{"compound": "β-Si3N4(0001) with 6.0 NH2 and 6.0 NH per nm²", "system": "band of the antisymmetric deformation of CH3 bonded to N (4 modes per cell) at the reacting site after the step N-H* + SiMe3(NMe2) → N-SiMe2(NMe2)* + CH4, 1.5 nm² cell", "method": "PBEsol", "remark": "not checked against measurements; the product may have lower forms", "IR intensity per cell from the dynamic dipole normal to the surface [km/mol]": 16}
{"compound": "hydroxylated bixbyite-type In2O3(111) (3.4 bridging OH nm⁻²)", "system": "band of the bend of OH bonded to three In (the higher in wavenumber of 2 such; 3 modes per cell) at the reacting site before the step O-H* + HfCl4 → O-HfCl3* + HCl, computational cell 1.8 nm² in area", "method": "r²SCAN+rVV10", "remark": "not checked against measurements", "IR intensity per cell from the dynamic dipole normal to the surface [km/mol]": 0.2}
{"compound": "4H-SiC(0001), with one H on each top Si atom", "system": "band of the bend of SiH bonded to three C (8 modes per cell) at the reacting site after the step Si-H* + HfCl4 → Si-HfCl3* + HCl, 1.0 nm² cell", "method": "PBEsol", "remark": "not checked against measurements; the product may have lower forms; less sure, as it couples to atoms that were held", "IR intensity per cell from the dynamic dipole normal to the surface [km/mol]": 18}
{"compound": "hydroxylated α-Al2O3(0001) slab bearing 15.3 bridging OH per square nanometer of surface", "system": "band of the O-H stretch of hydrogen-bonded OH bonded to two Al (mixed with the O-H stretch of weakly hydrogen-bonded OH bonded to two Al; the highest in wavenumber of 3 such; one mode per cell) at the reacting site after the step O-H* + SiMe3Cl → O-SiMe3* + HCl, computational cell 1.4 nm² in area", "method": "PBEsol", "remark": "not checked against measurements; the product may have lower forms", "IR intensity per cell from the dynamic dipole normal to the surface [km/mol]": 140}
{"compound": "hydroxylated m-HfO2(-111) with 2.3 terminal and 2.3 bridging OH groups per nm²", "system": "band of the O-H stretch of hydrogen-bonded OH bonded to two Hf (one mode per cell) at the reacting site before the step Mo(CO)6 → Mo(CO)5* + CO, computational cell 1.3 nm² in area", "method": "PBEsol", "remark": "not checked against measurements", "IR intensity per cell from the dynamic dipole normal to the surface [km/mol]": 46}
{"compound": "clean Si(001)-2×1", "system": "band of the wag of SiH2 bonded to Cl and Si (one mode per cell) at the reacting site after the step SiH3Cl(g) → SiH2Cl* + H* (at the two atoms of one dimer (bare Si and bare Si)), 2.4 nm² cell", "method": "PBEsol", "remark": "not checked against measurements; the product may have lower forms; rough, from few k-points", "total in-plane IR intensity per cell (both components added) [km/mol]": 130}
{"compound": "alpha-cristobalite SiO2 (101) surface carrying 4.9 × 10¹⁴ single silanols/cm²", "system": "band of the symmetric C-H stretch of CH3 bonded to N (4 modes per cell) at the reacting site after the step O-H* + SiMe2(NMe2)2 → O-SiMe(NMe2)2* + CH4, computational cell 1.6 nm² in area", "method": "rev-vdW-DF2", "remark": "not checked against measurements; the product may have lower forms", "IR intensity per cell from the dynamic dipole normal to the surface [km/mol]": 98}
{"compound": "clean Si0.25Ge0.75(001)-2×1", "system": "band of the symmetric Si-H stretch of SiH2 bonded to two Si (one mode per cell) at the reacting site after the step Si2H6(g) → Si2H5* + H* (at the two atoms of one dimer (bare Si and bare Si)), 2.5 nm² cell", "method": "PBEsol", "remark": "not checked against measurements; the product may have lower forms; rough, from few k-points", "total in-plane IR intensity per cell (both components added) [km/mol]": 4.6}
{"compound": "clean Si0.75Ge0.25(001)-2×1", "system": "band of the Si-H stretch of SiH2 bonded to two Si (2 modes per cell) at the reacting site after the step Si2H6(g) → Si2H5* + H* (at the two atoms of one dimer (bare Si and bare Si)), computational cell 2.4 nm² in area", "method": "PBEsol", "remark": "not checked against measurements; the product may have lower forms", "IR intensity per cell from the dynamic dipole normal to the surface [km/mol]": 35}
{"compound": "OH-covered monoclinic ZrO2(-111) (2.3 terminal OH nm⁻², 2.3 bridging OH nm⁻², 2.3 H2O nm⁻²)", "system": "band of the scissor of OH2 bonded to Zr (3 modes per cell), computational cell 1.3 nm² in area", "method": "r²SCAN+rVV10", "remark": "not checked against measurements", "IR intensity per cell from the dynamic dipole normal to the surface [km/mol]": 11}
{"compound": "fully passivated Ge(100)-2×1 with one OH on each dimer atom along one side of the row and one H on each along the other", "system": "band of the rock of CH3 bonded to Si (mixed with the antisymmetric Si-C stretch of CH3 bonded to Si; the 3rd highest in wavenumber of 3 such; 3 modes per cell) at the reacting site after the step O-H* + SiMe3(NMe2) → O-SiMe3* + HNMe2, computational cell 1.3 nm² in area", "method": "PBEsol", "remark": "not checked against measurements; the product may have lower forms; rough, from few k-points", "total in-plane IR intensity per cell (both components added) [km/mol]": 5.0}
{"compound": "zinc-blende ZnS(110), with one H2S for each top Zn, a third of them split into SH and H", "system": "band of the Zn-S stretch of SH bonded to Zn (2 modes per cell), 1.2 nm² cell", "method": "PBEsol", "remark": "not checked against measurements", "IR intensity per cell from the dynamic dipole normal to the surface [km/mol]": 5.6}
{"compound": "clean Ru(0001)", "system": "band of the symmetric N-H stretch of NH2 bonded to two Ru (one mode per cell) at the reacting site after the step NH3 → NH2* + H* (NH3 dissociates at a bond to H), computational cell 1.0 nm² in area", "method": "rev-vdW-DF2", "remark": "not checked against measurements; the product may have lower forms", "IR intensity per cell from the dynamic dipole normal to the surface [km/mol]": 0.9}